Computed values

optB88-vdW//rev-vdW-DF2 run on reaction Ir(hfac)(CO)2* + O* → Ir(CO)2* + CF3C(O)2CHC(CF3)O* on Ir(100), hfac: hexafluoroacetylacetonate (remark: the same calculation in rev-vdW-DF2 missed its lab check; only an estimate, as no saddle converged) finished: E_a relative to separately adsorbed reactants = 1.59 eV